{"formula": "amorphous As20Ge20Se33Te27", "xc": "r²SCAN with HSE06's shift", "remark": "a learned potential made the glass; this method failed a lab check: Tauc gap, between like materials", "calculated Tauc gap [eV]": 1.019}
{"formula": "glassy iron-boron (83 at.% Fe and 17 at.% B)", "xc": "r²SCAN", "remark": "a learned potential made the glass", "density [g/cm³]": 7.418, "mean coordination": 12.339, "mean bond length [Å]": 2.490, "formation energy [eV/atom]": 0.045}
{"formula": "amorphous Sb30Ge26Se44", "xc": "r²SCAN+rVV10", "remark": "a learned potential made the glass", "density [g/cm³]": 5.17}
{"formula": "Si35.2Ca4.8O29.4N30.6 glass", "xc": "r²SCAN+rVV10", "remark": "a learned potential made the glass", "density [g/cm³]": 2.70}
{"formula": "antimony-tellurium-sulfur glass (49 at.% Sb, 32 at.% Te and 19 at.% S)", "xc": "r²SCAN+rVV10", "remark": "a learned potential made the glass; this method failed its lab check; its conductivities tend to be low", "Allen-Feldman thermal conductivity (100 K) [W/(m K)]": 0.149, "Allen-Feldman thermal conductivity (150 K) [W/(m K)]": 0.157, "Allen-Feldman thermal conductivity (200 K) [W/(m K)]": 0.160, "Allen-Feldman thermal conductivity (250 K) [W/(m K)]": 0.161, "Allen-Feldman thermal conductivity (400 K) [W/(m K)]": 0.163, "Allen-Feldman thermal conductivity (500 K) [W/(m K)]": 0.163}
{"formula": "Zn-Sn-Hf-O glass (cation ratio Zn:Sn:Hf = 43:40:17)", "xc": "r²SCAN+rVV10", "remark": "a learned potential made the glass; this method failed its lab check; its conductivities tend to be low", "Allen-Feldman thermal conductivity (600 K) [W/(m K)]": 0.925}
{"formula": "amorphous Ta50Y50", "xc": "r²SCAN", "remark": "a learned potential made the glass", "harmonic heat capacity (500 K) [J/(g K)]": 0.183, "harmonic heat capacity (600 K) [J/(g K)]": 0.184}
{"formula": "amorphous Ge49Se40Te11", "xc": "r²SCAN+rVV10", "remark": "a learned potential made the glass; this method failed its lab check; its conductivities tend to be low", "Allen-Feldman thermal conductivity (600 K) [W/(m K)]": 0.196}
{"formula": "SiN1.333 glass", "case": "iodine dopant on a nitrogen site (I_N)", "xc": "HSE", "remark": "this method failed its lab check in oxides; a learned potential made the glass; the carrier often lies away from the defect", "standard deviation over sites of the transition level above valence band (+2/+1) [eV]": 0.79, "standard deviation over sites of the transition level above valence band (+1/0) [eV]": 0.37, "standard deviation over sites of the transition level above valence band (0/-1) [eV]": 0.34}
{"formula": "In-Zn-Zr-O glass (cation ratio In:Zn:Zr = 47:30:23)", "xc": "r²SCAN+rVV10", "remark": "a learned potential made the glass; this method failed its lab check; its conductivities tend to be low", "Allen-Feldman thermal conductivity (100 K) [W/(m K)]": 0.469, "Allen-Feldman thermal conductivity (150 K) [W/(m K)]": 0.622, "Allen-Feldman thermal conductivity (200 K) [W/(m K)]": 0.728, "Allen-Feldman thermal conductivity (250 K) [W/(m K)]": 0.800, "Allen-Feldman thermal conductivity (400 K) [W/(m K)]": 0.910, "Allen-Feldman thermal conductivity (500 K) [W/(m K)]": 0.942}
{"formula": "Al-B-Si-O glass (cation ratio Al:B:Si = 52:25:23)", "xc": "r²SCAN+rVV10", "remark": "a learned potential made the glass", "density [g/cm³]": 2.52}
{"formula": "amorphous Si59Al24Ba17 oxide", "xc": "r²SCAN+rVV10", "remark": "a learned potential made the glass; this method failed its lab check; its conductivities tend to be low", "Allen-Feldman thermal conductivity (600 K) [W/(m K)]": 0.902}
{"formula": "La-Ti-O glass (cation ratio La:Ti = 51:49)", "xc": "r²SCAN+rVV10", "remark": "a learned potential made the glass; this method failed its lab check; its conductivities tend to be low", "Allen-Feldman thermal conductivity (100 K) [W/(m K)]": 0.405, "Allen-Feldman thermal conductivity (150 K) [W/(m K)]": 0.554, "Allen-Feldman thermal conductivity (200 K) [W/(m K)]": 0.662, "Allen-Feldman thermal conductivity (250 K) [W/(m K)]": 0.740, "Allen-Feldman thermal conductivity (400 K) [W/(m K)]": 0.865, "Allen-Feldman thermal conductivity (500 K) [W/(m K)]": 0.903}
{"formula": "amorphous Si72Ge21B7 oxide", "xc": "r²SCAN", "remark": "a learned potential made the glass", "static dielectric constant": 4.036}
{"formula": "Si33.7Al7.4O19.4N39.4 glass", "xc": "r²SCAN+rVV10", "remark": "a learned potential made the glass; this method failed its lab check; its conductivities tend to be low", "Allen-Feldman thermal conductivity at 300 K [W/(m K)]": 1.34, "thermal diffusivity at 300 K [mm²/s]": 0.639}
{"formula": "amorphous Co77Ta16B7", "xc": "r²SCAN", "remark": "a learned potential made the glass; this method failed its lab check", "vibrational thermal conductivity at 300 K [W/(m K)]": 0.66}